Simulation summary

Compound & Space group & Method & Remark & B/G & Longitudinal sound velocity [km/s] & Transverse sound velocity [km/s] & Mean sound velocity v$_{m}$ [km/s] & Debye characteristic temperature [K] & κ$_{min}$ [W/m·K] \\
\hline
Ti$_{3}$Fe$_{8}$In intermetallic & R3m & r2SCAN & metallic, and in good metals electrons carry most of the heat & 1.63 & 5.93 & 3.44 & 3.82 & 477 & 1.3 \\
Hf$_{4}$Cr$_{4}$Si$_{7}$ (hafnium chromium silicide) & I4/mmm & r2SCAN & metallic, and in good metals electrons carry most of the heat & 1.31 & 5.89 & 3.63 & 4.00 & 484 & 1.2 \\
Ba$_{6}$PdPt$_{2}$ intermetallic & P$\bar{3}$1m & r²SCAN+rVV10 & metallic, and in good metals electrons carry most of the heat & 2.53 & 2.06 & 1.05 & 1.17 & 98 & 0.18 \\
Sc$_{3}$Zr$_{2}$ intermetallic & C2/m & r2SCAN & metallic, and in good metals electrons carry most of the heat & 1.70 & 5.25 & 3.01 & 3.35 & 344 & 0.75 \\
Y$_{5}$Si$_{2}$Sb$_{2}$ & Cmce & r²SCAN+rVV10 & metallic, and in good metals electrons carry most of the heat & 1.66 & 4.69 & 2.71 & 3.01 & 303 & 0.64 \\
CaMg$_{2}$Ga intermetallic & Cmcm & r2SCAN & metallic, and in good metals electrons carry most of the heat & 1.40 & 5.36 & 3.24 & 3.58 & 369 & 0.79 \\
ScNbCoRu intermetallic & P4mm & r2SCAN & metallic, and in good metals electrons carry most of the heat & 2.01 & 5.77 & 3.16 & 3.52 & 419 & 1.1 \\
Ba3CrS5 & P63/mcm & r²SCAN+rVV10 & metallic, and in good metals electrons carry most of the heat & 1.75 & 4.29 & 2.44 & 2.72 & 279 & 0.61 \\
La$_{3}$Rh$_{2}$(CN)$_{2}$N & I4/mmm & r2SCAN & metallic, and in good metals electrons carry most of the heat & 2.23 & 5.85 & 3.10 & 3.46 & 422 & 1.1 \\
Rh4Zn3Si & I4/mmm & r2SCAN & metallic, and in good metals electrons carry most of the heat & 2.23 & 5.79 & 3.07 & 3.43 & 434 & 1.2 \\
Ti3CAsN & P-3m1 & r2SCAN & metallic, and in good metals electrons carry most of the heat & 1.55 & 8.29 & 4.89 & 5.42 & 706 & 1.9 \\
Sr2ScCrAsO3 & P4/nmm & r2SCAN & metallic, and in good metals electrons carry most of the heat & 1.78 & 5.62 & 3.18 & 3.54 & 413 & 1.0 \\